Compound & Symmetry & Case & Method & Result \\
\hline
Ti4BN2 & Cmcm & (130) surface & the study of adsorption in HSE06 (starting from r²SCAN's structures) & adsorption energy E$_{ads}$ of Cl at the HSE06 level -2.948 eV \\
(11-20)-oriented Ga$_{5}$Y$_{9}$S$_{21}$ surface & R3 & - & DFT (r2SCAN) & surface energy γ 0.6 J/m2 \\
(110)-oriented CsCl-type InLa surface & Pm-3m & - & RPBE & RPBE adsorption energy of H -0.40 eV \\
HoNd$_{3}$O$_{6}$ & R-3 & - & hybrid DFT (HSE06) & volumetric mass density 6.98 g/cm3; ΔE vs. competing phases -3 meV per atom \\
HgAg$_{2}$SiSe$_{4}$ & I-4 & - & r²SCAN+rVV10 & calculated band-gap energy 0.7 eV \\
(001)-oriented Ga$_{2}$Ca$_{3}$O$_{6}$ surface & I4/mmm & - & DFT (r2SCAN) & surface energy γ 1.0 J/m2 \\
(021)-oriented PtNi$_{3}$ surface & Pmmm & - & DFT (r2SCAN) & surface energy γ 1.9 J/m2 \\
In$_{2}$Cd$_{3}$Se$_{6}$ & R3 & - & an optimally tuned hybrid (PBE-based) & optimally tuned α$_{SR}$ 34.5 %; quadratic spread of the Wannier function used to tune the functional 2.84 Å² \\